Simulation summary

- GaCl3 adsorbed on the clean Co(0001) surface, non-dissociative adsorption, θ = 1.19 nm⁻²: rev-vdW-DF2 (remark: at best metastable, as a reacted form is lower in r2SCAN+rVV10) min. d(Ga–Co), adsorbate Ga to surface Co 2.25 Å